When Y replacing Bi (Y(Bi)) in Aurivillius-phase strontium bismuth tantalate in Cmc21, no. 36 is calculated with r2SCAN with HSE06 band edges (remark: the carriers may be the host's own; a charge may not be stable; less sure for a partly filled d or f shell; the host's gap is unsure; the carriers probably lie mostly on the host's atoms), the transition level above valence band (+4/0) is 0.83 eV and the transition level below conduction band (+4/0) is 2.93 eV. We ran ωB97M-V//ωB97X-D3(BJ) on the gas-phase dissociation Hf(OMe)4(PMe3)⁺ → Hf(OMe)3(PMe3) + OCH3⁺ (rearranged) (remark: not checked against measurements) and found that its dissociation energy at 0 K is 4.82 eV. We ran r2SCAN on Sc on Mo's site in Mo2C in Pbcn and found that its Bader charge of Sc is 1.54 e, its magnetic moment of Sc is 0 μB, its relaxation volume is 3.4 Å³ and its shortest Sc-C distance is 2.18 Å. When the reaction Sc(Me-amd)3(g) + 3/2 [AlH(CH3)2]2(g) → Al3Sc(s) + 3 CH3CHNCH3(g) + 3/2 C2H4(g) + 3 HCN(g) + 3 H2(g) + 3 CH4(g) (Me-amd: N,N'-dimethylacetamidinate) is calculated with optB88-vdW//rev-vdW-DF2 (remark: this method missed its lab check, putting depositions too far uphill), the reaction free energy with each gas at 1 bar (300 °C) is -0.05 eV. We ran HSE06 ΔSCF on r2SCAN geometries on a Ga atom (with a share of the trapped electrons; neighbours O at 1.86, 1.88 and 1.91 Å; nearest metal Ga at 2.38 Å; 1.92 Å from the defect) at an O vacancy holding one H (charge -1; as H on metal; the missing O was bonded to 3 Ga; nearest metals Ga at 1.4 Å, Ga at 1.9 Å, Ga at 2.0 Å, Ga at 3.2 Å and Ga at 3.5 Å) in a-InGaO (In:Ga = 1:5) (remark: not checked against measurements; a learned potential made the glass; metals trap two of the electrons, and in HSE06 such forms are almost never as stable as charge +1; without the cell's charged background, about 0.2 eV higher per unit of positive charge) and found that its core-level Ga 2p binding-energy shift (relative to its element's mean in the defect-free film) is -0.90 eV. We ran HSE06 on Ca on Al's site next to Mg on Al's site in α-Al2O3 in R-3c (charge -1, spin 1/2, about C1 symmetry, nucleus: Mg with 6 O at 1.91 to 2.21 Å, part of the defect, 1.99 Å from the atom with the most spin) (remark: the isotropic part lacks core polarization) and found that its isotropic ²⁵Mg hyperfine coupling a is 3.58 MHz and its axial ²⁵Mg hyperfine coupling b (A∥ = a + 2b) is 0.15 MHz. When Mo diffusion along the coincidence interface of Ru(0001) with Ta-terminated WC-type TaN(0001) (domain-matched at 16:13 surface unit cells, 13.9° twist, TaN carrying strains of 2.2% and 2.2%) is calculated with PBEsol (remark: the same calculation in r2SCAN missed its lab check; an idealized interface), the energy of the substitutional Mo above the most stable state of Mo there is 0.00 eV. We ran r2SCAN on S migration by the interstitial mechanism in TaSi2 in P6222 (at rest S takes a site of Si and pushes that atom out, at the highest saddle for diffusion in three dimensions, S next to 4 Si and 2 Ta, host Si displaced off the lattice sites) and found that its Bader charge of S is -1.74 e and its Bader volume of S is 15.9 Å³.